Calculated properties

1. cubic PtAsP in P213, cubic: r2SCAN meta-GGA mean longitudinal polar phonon 32 meV
2. hexagonal Sr5As3H in P63/mcm, hexagonal: r2SCAN+rVV10 and r2SCAN mean longitudinal polar phonon 22 meV
3. SrScPO in Pmc21: r2SCAN meta-GGA mean longitudinal polar phonon 46 meV
4. Sb2S3 in C2/m: r2SCAN+rVV10 and r2SCAN mean longitudinal polar phonon 24 meV
5. monoclinic Cu2B2Se3S in C2, monoclinic: r2SCAN meta-GGA mean longitudinal polar phonon 52 meV
6. spinel hafnium(IV) nitride: r2SCAN meta-GGA mean longitudinal polar phonon 72 meV
7. orthorhombic ordered Sn0.5Ge0.5O2 in Cmmm, orthorhombic: r2SCAN meta-GGA mean longitudinal polar phonon 77 meV
8. orthorhombic CuNa2As in Cmcm, orthorhombic: r2SCAN meta-GGA mean longitudinal polar phonon 22 meV
9. BiZrO4 in P-1: r2SCAN meta-GGA mean longitudinal polar phonon 64 meV
10. monoclinic silver orthophosphate in C2/c, monoclinic: r2SCAN meta-GGA mean longitudinal polar phonon 32 meV
11. cubic Pt2Y2O7 in Fd-3m, cubic: r2SCAN meta-GGA mean longitudinal polar phonon 45 meV
12. 2H-WSe2 in P63/mmc: r2SCAN+rVV10 and r2SCAN mean longitudinal polar phonon 32 meV